compound	space group	system	functional	remark	result
cubic Cu-Au compound Cu3Au	Pm-3m	glide on (111) with slip vector 1/2[1-10], between atomic planes 2.22 Å apart, under 3% tensile strain along the plane's normal, counting the work against that constant stress	r²SCAN	-	length of the slip vector, b 2.640 Å
CH2NH dissociation into CH2 and NH on the Ni-terminated (100) surface of δ-Ni2Si (lattice axes b < a < c)	-	-	optB88-vdW//rev-vdW-DF2	not checked against measurements	reaction energy at infinite separation of the adsorbed species 0.19 eV